compound & symmetry & system & functional & remark & result \\
\hline
anatase TiO2 & I41/amd & interstitial H & r2SCAN & - & Bader charge on H for defect charge state q = +1 0.62 e \\
wurtzite InN & - & H$_{\mathrm{i}}$ defect & r2SCAN & - & Bader charge on H for defect charge state q = +1 0.32 e \\
CuAu-ordered GaAlAs2 & P-4m2 & interstitial H, an ordered alloy & r2SCAN & - & Bader charge on H for defect charge state q = +1 -0.31 e; Bader charge on H for defect charge state q = -1 -0.81 e \\
interstitial H in a stack of orthorhombic Hf0.5Zr0.5O2 between TiN(111) electrodes & - & 2.6 Å inside the electrode from interface 1, 6.3×10¹³ per cm² & PBEsol & one site in one model & Bader partial charge of H -0.36 e \\